Calculated properties

Task: estimate the optB88-vdW result for monoclinic C8H32B6CrO2 (P2_1/c, No. 14) (external pressure of 3 GPa) (remark: not the ground state; doubtful: the run may have ended in a false, metastable or unconverged electronic or spin state).
Answer: total magnetic moment per atom 0.04 μ_B/atom

Task: estimate the SCAN+rVV10 result for V3CrN4 (R-3m) (remark: doubtful).
Answer: total magnetic moment per atom 0.12 μ_B/atom

Task: estimate the HISS result for MnPd3Ni12 (P4/mmm).
Answer: total magnetic moment per atom 0.96 μ_B/atom

Q: What does SCAN give for IrCoAl2 (P4/mmm) (+3% biaxial strain in the (001) plane, other dimensions held)?
A: The total magnetic moment per atom is 0.11 μ_B/atom.

Q: What does rVV10 give for ZrMoSe2Te2 (P2/m)?
A: The total magnetic moment per atom is 0.06 μ_B/atom.

Q: What does PBEsol give for cubic LiMnAu2 (Fm-3m, No. 225) (noncoplanar tetrahedral spin state)?
A: The total magnetic moment per atom is 0.00 μ_B/atom.

Q: What does r2SCAN give for cubic MnCo2Al (Pm-3m, No. 221)?
A: The total magnetic moment per atom is 1.16 μ_B/atom.
In experiments on MnCo2Al (B2, Pm-3m), the saturation moment per atom is 0.72 μB (film, 298 K, Brillouin light scattering).

Task: estimate the r2SCAN result for Zr2MnNi2 (Immm).
Answer: total magnetic moment per atom 0.63 μ_B/atom

Q: What does AM05 give for cubic MnCu4In (F-43m, No. 216) (parallel (FM) spin order)?
A: The total magnetic moment per atom is 0.67 μ_B/atom.

Q: What does PBEsol give for hexagonal MgVN2 (P6_3/mmc, No. 194)?
A: The total magnetic moment per atom is 0.16 μ_B/atom.

Task: estimate the LAK result for cubic RuPtAgAl (F-43m, No. 216) (remark: doubtful: the run may have ended in a false, metastable or unconverged electronic or spin state).
Answer: total magnetic moment per atom 0.00 μ_B/atom

Task: estimate the r2SCAN result for rhombohedral CoIn2GeO6 (R3, No. 146).
Answer: total magnetic moment per atom 0.30 μ_B/atom

Q: What does r2SCAN give for tetragonal La2MnPt3As4 (P-4m2, No. 115) (FM ordering)?
A: The total magnetic moment per atom is 0.43 μ_B/atom.

Q: What does BLYP+SOC give for tetragonal Sc5Co4Sb (P4/mmm, No. 123)?
A: The total magnetic moment per atom is 0.04 μ_B/atom.

Q: What does LDA+U give for tetragonal Cs5CoSO2 (P4/mmm, No. 123)?
A: The total magnetic moment per atom is 0.22 μ_B/atom.

Q: What does vdW-DF-cx give for Pt3Ni (P4/mmm)?
A: The total magnetic moment per atom is 0.30 μ_B/atom.

Q: What does r2SCAN give for KRuBi2O6 (R3)?
A: The total magnetic moment per atom is 0.29 μ_B/atom.

Task: estimate the PBEsol+SOC result for tetragonal CrPt5P (P4/mmm, No. 123) (FM ordering).
Answer: total magnetic moment per atom 0.46 μ_B/atom

Task: estimate the HLE17 result for trigonal V2Sn3Se10 (P-3m1, No. 164).
Answer: total magnetic moment per atom 0.13 μ_B/atom

Task: estimate the r2SCAN result for Ti3VTe6 (R-3).
Answer: total magnetic moment per atom 0.50 μ_B/atom

Task: estimate the MVS result for tetragonal CrNi6P (P4/mmm, No. 123) (remark: doubtful: the cells may be in different spin or electronic states, so their differences needn't come from the stated change).
Answer: total magnetic moment per atom 0.77 μ_B/atom

Q: What does HSE06 give for tetragonal CaFe2Si2 (I4/mmm, No. 139) (ε_[001] = -1%, uniaxial)?
A: The total magnetic moment per atom is 0.46 μ_B/atom.

Task: estimate the PBEsol result for tetragonal Fe4CoNi3 (P4mm, No. 99) (+2% (100) biaxial strain).
Answer: total magnetic moment per atom 1.67 μ_B/atom

Task: estimate the WC result for trigonal Co6N (P-31m, No. 162) (FM ordering).
Answer: total magnetic moment per atom 1.13 μ_B/atom